DFT results

formula & symmetry & case & method & result \\
\hline
tetragonal Li$_{31}$MnO$_{8}$SCl$_{15}$ & P4mm & - & r²SCAN & density 2.14 g/cm³; energy above competing phases 29 meV/atom; cohesive energy 3.71 eV/atom \\
Zr3AsN3 & P63/mcm & - & r²SCAN & shear modulus 58 GPa; Young's modulus 154 GPa \\
rhombohedral Ge$_{2}$P$_{2}$Se$_{6}$ & R$\bar{3}$ & - & HSE06+D3 & formation energy -0.16 eV/atom \\
tetragonal Sr$_{4}$As$_{2}$Te & I$\bar{4}$2d & - & r2SCAN+rVV10 & magnetic moment 0.00 μB/atom \\
trigonal TaTeSe & P$\bar{3}$m1 & - & r2SCAN+rVV10 & formation energy -0.66 eV/atom \\
orthorhombic radium protactinium oxide (Ra$_{2}$Pa$_{2}$O$_{7}$) & Imma & - & HSE & calculated least direct gap 5.09 eV \\
monoclinic Rb$_{3}$BO$_{3}$ & P2$_{1}$/c & - & r²SCAN & calculated band gap 3.21 eV \\
Rb4SrO2(O2) & Cccm & (111) surface & r²SCAN & surface energy 0.38 J/m2 \\
LaTi3NbN5 & Cmc21 & - & r²SCAN & volume 12.5 Å³/atom \\
YCoGa & Pnma & - & GGA-PBEsol & density 7.06 g/cm³; energy above competing phases -23 meV/atom; states at Fermi level 0.68 per eV per atom \\
hexagonal intermetallic Cs$_{3}$Pd$_{4}$Sn$_{2}$ & P$\bar{6}$ & - & r2SCAN+rVV10 & density 5.00 g/cm³; energy above competing phases 168 meV/atom; cohesive energy 3.22 eV/atom; states at Fermi level 0.70 per eV per atom \\
monoclinic barium silver thorium telluride (Ba$_{2}$Ag$_{2}$ThTe$_{5}$) & C2/m & - & HSE & calculated band gap 1.09 eV \\
triclinic silver copper oxide (Ag$_{3}$Cu$_{4}$O$_{8}$) & P$\bar{1}$ & - & r²SCAN & shear modulus 18 GPa; Young's modulus 49 GPa \\
NiCu3 & Cmmm & - & r²SCAN & volume 11.2 Å³/atom \\
rhombohedral Ca$_{2}$Th$_{5}$N$_{6}$Cl$_{2}$F$_{4}$(0001) slab & R$\bar{3}$m & - & r2SCAN+rVV10 & surface energy 0.14 J/m2 \\
Co2FeAl & Fm-3m & - & r²SCAN & root-mean-square Fermi velocity 7.96 10⁵ m/s; plasma frequency along a 5.71 eV; plasma frequency along b 5.71 eV; plasma frequency along c 5.71 eV \\
Gd4Hf3O12 & R3 & - & r²SCAN & formation energy -3.74 eV/atom \\
orthorhombic RhGeO$_{4}$ & Cmmm & - & r²SCAN & largest atomic moment 0.41 μB; magnetisation 0.00 T; size of the spin polarisation at Fermi level 0.00 %; lead of parallel spins over the best other order -5 meV per magnetic atom \\
tetragonal intermetallic Fe$_{3}$CoAl$_{4}$(103) slab & P4/mmm & - & r²SCAN & surface energy 2.24 J/m2 \\
hexagonal gold tungsten nitride (AuW$_{2}$N$_{3}$) & P$\bar{6}$m2 & - & r²SCAN & formation energy -0.34 eV/atom \\
monoclinic hafnium tin oxide (Hf$_{3}$SnO$_{8}$) & P2 & - & r²SCAN & volume 12.1 Å³/atom \\
triclinic cadmium zinc aluminum selenide (Cd$_{3}$Zn$_{7}$Al$_{4}$Se$_{15}$) & P1 & - & r²SCAN & density 4.85 g/cm³; energy above competing phases 22 meV/atom; cohesive energy 3.13 eV/atom \\
orthorhombic yttrium tungsten boride (YWB$_{4}$) & Pbam & - & r2SCAN+rVV10 & magnetic moment 0.00 μB/atom \\
tetragonal magnesium hafnium zirconium nitride (MgHfZr$_{2}$N$_{4}$) & P4/mmm & temperature: 1600 & PET-MAD & difference between the largest and the smallest expansion along the cell's axes, from 300 K to 1600 K, in dynamics under a universal potential 0.5 10⁻⁶/K \\
tetragonal intermetallic TiPt$_{6}$Zn & P4/mmm & - & r²SCAN & volume 14.9 Å³/atom \\
orthorhombic cesium rubidium lutetium hydride (Cs$_{2}$RbLuH$_{6}$) & Amm2 & - & r²SCAN & volume 21.3 Å³/atom \\
rhombohedral tantalum silver aluminum carbide (Ta$_{4}$Ag$_{3}$Al$_{4}$C$_{2}$) & R3m & - & r²SCAN & volume 15.3 Å³/atom \\
Hf2HgBBi2 & C2/m & - & GGA-PBEsol & density 11.73 g/cm³; energy above competing phases 63 meV/atom; states at Fermi level 0.31 per eV per atom \\
tetragonal bismuth nickel oxide (Bi$_{2}$NiO$_{4}$) & P4/ncc & - & HSE & formation energy -1.17 eV/atom \\
orthorhombic Cu$_{2}$ZnSiS$_{4}$ & Cmcm & - & r²SCAN & formation energy -0.62 eV/atom \\
rhombohedral V$_{4}$C$_{3}$N & R$\bar{3}$m & - & r²SCAN & volume 8.8 Å³/atom \\
hexagonal AlAs$_{2}$O$_{6}$ & P6$_{3}$ & - & DD-RSH-CAM with spin-orbit coupling & calculated excess of the least direct gap over the band gap by DD-RSH-CAM 0.04 eV \\